Compound; Space group; Case; Theory; Remark; Axial hyperfine parameter b of ⁹¹Zr (defined by A∥ = a + 2b) [MHz]
ordered Hf0.5Zr0.5O2; #7; fluorine incorporated on the oxygen sublattice next to titanium incorporated on the hafnium sublattice, polar orthorhombic phase, Hf and Zr in alternate (001) planes, charge +2, spin 1/2, on the O site with 1 Hf and 2 Zr at a mean 2.11 Å, about C1 symmetry, nucleus: Zr with 7 O at 2.02 to 2.36 Å, 2.36 Å from the atom with the most spin; HSE06; "hardly checked against measurements for such a metal; the isotropic part lacks core polarization"; -0.62
monoclinic ZrO2; P21/c; C on O's site next to N on O's site, charge 0, spin 1/2, on the O site with 4 Zr at a mean 2.21 Å and the O site with 3 Zr at a mean 2.09 Å, about C1 symmetry, nucleus: Zr with 6 O at 2.07 to 2.31 Å and 1 C at 2.41 Å, 3.69 Å from the atom with the most spin; DD-PBE0 on HSE06 geometries; "this charge is never the stable one; the isotropic part lacks core polarization"; -6.01